- hafnia in Pca21, Si–Sc complex (Si_Hf–Sc_Hf), charge -2, spin 1/2, about C1 symmetry, nucleus: O with 1 Si at 1.68 Å and 2 Hf at 2.17 to 2.22 Å, 1.68 Å from the atom with the most spin: DFT-HSE06 (remark: the electron may be partly the host's own; the sign means little, as η is near 1) ¹⁷O quadrupole coupling constant 3.16 MHz, asymmetry of the EFG tensor 0.98
- sapphire (aluminum oxide), La–Ge complex (La_Al–Ge_Al), charge 0, spin 1/2, about C1 symmetry, nucleus: O with 2 Al at 1.81 to 1.94 Å, 1 Ge at 1.98 Å and 1 La at 2.15 Å, 1.98 Å from the atom with the most spin: r2SCAN on HSE06 geometries (remark: this charge is never the stable one) ¹⁷O quadrupole coupling constant 4.43 MHz, atomic spin population (Voronoi partitioning) 0.061 electrons